When bis(ethylcyclopentadienyl)ruthenium adsorbed on a full inhibitor layer of bis(dimethylamino)dimethylsilane (bound by SiMe2(NMe2)2 + H* → SiC4H12N* + C2H7N; 0.7 per nm²) on methylated amorphous SiO₂ with 2.8 Si-CH₃/nm² and 1.4 OH/nm² (model of SiOCH) (in-plane cell area 1.45 nm², pressure of the gas 10 Pa) is calculated with transition-state theory on HSE06-D3(BJ)//r²SCAN+rVV10 (remark: not checked against measurements; one patch of a glass that a learned potential made; the slab may have a lower form; with estimated vibrations), the log10 of the equilibrium fractional coverage by the intact molecule, ignoring reactions (250 °C) is -6.8.
When RuO4 adsorbed on a full inhibitor layer of CF3COOH (bound by CF3COOH → C2O2F3* + ½ H2; 6.3 per nm²) on clean Ru(0001) surface (in-plane cell area 1.57 nm², pressure of the gas 10 Pa) is calculated with transition-state theory on rev-vdW-DF2//r²SCAN+rVV10 (remark: not checked against measurements; it binds more strongly between the inhibitors; with estimated vibrations), the log10 of the equilibrium fractional coverage by the intact molecule, ignoring reactions (250 °C) is -10.4.
We ran transition-state theory on optB88-vdW//r²SCAN+rVV10 on (cyclopentadienyl)tris(dimethylamido)hafnium adsorbed on a full inhibitor layer of pivalic acid (bound by tBuCOOH + NH2* → C5H9O2* + NH3; 3.4 per nm²) on amorphous Si₃N₄ with 4.3 NH₂ and 4.3 NH per 100 Å² of surface (in-plane cell area 1.16 nm², pressure of the gas 10 Pa) (remark: not checked against measurements; one patch of a glass that a learned potential made; the slab has a lower form; with estimated vibrations) and found that its log10 of the equilibrium fractional coverage by the intact molecule, ignoring reactions (250 °C) is -6.6.
When Mo(C6H6)2 adsorbed on a full inhibitor layer of acetylacetone (enol) (bound by Hacac → C5H7O2* + ½ H2; 2.7 per nm²), less one molecule per cell, on clean W(110) surface (in-plane cell area 1.48 nm², pressure of the gas 10 Pa) is calculated with transition-state theory on optB88-vdW//r²SCAN+rVV10 (remark: not checked against measurements; a structure isn't fully relaxed; with estimated vibrations), the log10 of the equilibrium fractional coverage by the intact molecule, ignoring reactions (250 °C) is 0.0.
When MoO2Cl2 adsorbed on a full inhibitor layer of pivalic acid (bound by tBuCOOH + OH* → C5H9O2* + H2O; 3.6 per nm²), less one molecule per cell, on a-Al₂O₃ (7.2 OH/nm²) (in-plane cell area 1.11 nm², pressure of the gas 10 Pa) is calculated with transition-state theory on optB88-vdW//r²SCAN+rVV10 (remark: not checked against measurements; one patch of a glass that a learned potential made; the slab has a lower form; with estimated vibrations), the log10 of the equilibrium fractional coverage by the intact molecule, ignoring reactions (400 °C) is -5.4.
We ran transition-state theory on HSE06-D3(BJ)//r²SCAN+rVV10 on bis(cyclopentadienyl)ruthenium adsorbed on surface-chlorinated (1̄11)-oriented monoclinic HfO₂ carrying 2.3 terminally bound and 6.9 bridge-bonded Cl per nm² (in-plane cell area 1.31 nm², pressure of the gas 10 Pa) (remark: not checked against measurements; includes the strain of a crowded layer) and found that its log10 of the equilibrium fractional coverage by the intact molecule, ignoring reactions (250 °C) is -7.0.